Computed values

SevenNet-0 (machine-learned potential) predicts that Ga₂BN₂P [Imm2] has a Voigt–Reuss–Hill shear modulus of 34.30 GPa, a VRH Young's modulus of 93.07 GPa, a Poisson's ratio (Hill) of 0.357, a speed of sound (longitudinal, polycrystalline) of 5.600 km s⁻¹, a transverse elastic wave velocity in the polycrystal of 2.644 km s⁻¹ and a Debye characteristic temperature from elastic data of 389.1 K.
rVV10 predicts that a sheet of PuBr3 [Cmcm] (2 layers) has a highest spin moment of any atom of 4.811 μB.
LDA predicts that a sheet of CoSe [R3̄m] (2-layer) has an E_vac − EF of 4.64 eV.
HSE06 gives a Te_P center in GaAlPAs [P3m1] (1 out of 9) a calculated maximum gap around the Fermi energy of 1.736 eV and a calculated ε(lowest unoccupied) − ε(highest occupied) of 0.000 eV.
mBEEF predicts that Mg substituting for Ag (4-fold site) in BaAg2BiP [P4/nmm] (1 in 16) (remark: doubtful: it includes the strain energy of another functional's geometry) has a substitution energy of -1.29 eV.
r²SCAN gives a Cu_Zr (q = 0) center (8-fold site) in Zr₄RhCu₃ [R3̄m] (32-site supercell) a mean radial displacement of the defect's first coordination shell (positive outward) of -0.063 Å and a maximum change in position of a host atom of 0.298 Å.
WC predicts that a V_Cu (q = 0) center in Ba₃RuCu₂O₉ [P3̄m1] (30-site supercell) (remark: doubtful) has a spin polarization around the Fermi energy of 18.43 % and a net μ_spin per cell of 1.812 μB.
r²SCAN gives Cd₂Zn₃S₄Se [Imm2] an effective mass of electrons of 0.16 m0.